## Ti₃MoAl₂ [#164], (101̄0) slab, 7.7 Å thin film
HSE results
calculated band gap: 0.00 eV

## B2 caesium hydride
WC results
calculated band gap: 2.48 eV
lab value: CsH (Fm-3m): band gap 4.4 eV (at zero pressure)

## Nb3S4 [P63/m]
HSE results
calculated band gap: 0.00 eV
lab value: band gap 0 eV (a metal, no gap)

## Cs₂LiIrBr₆ [#164]
HSE results
calculated band gap: 3.21 eV

## Ga₃B₂NP₄ [#160], (112̄0) slab, 6.9 Å thin film
HISS+SOC results
calculated band gap: 1.92 eV

## In4AlAs3Sb2 [R3m], (11-20) surface, 8.7 Å film
GGA-PBEsol results
calculated band gap: 0.87 eV

## In₃Ga₃STe₅ [#8], 2D slab, 2 monolayers
HSE06+D3(BJ) results
calculated band gap: 1.66 eV

## In₃Al₂N₂P₃ [#44], (010) slab, 3.8 Å thin film
TASK results
calculated band gap: 1.41 eV

## Y2RuCo [Fm-3m], (110) surface, 7.1 Å film
GGA-PBEsol results
calculated band gap: 0.00 eV

## Pt₃Ni [#139]
r²SCAN results
calculated band gap: 0.00 eV

## ZrTiSn, slab cut parallel to the (001) plane, ca. 8 Å thick, in the ordered crystal's own setting, outermost Sn sites occupied by Si
HSE results
calculated band gap: 0.00 eV

## Sr₂Pd [#140], (101) slab, 7.6 Å thin film
HSE results
calculated band gap: 0.00 eV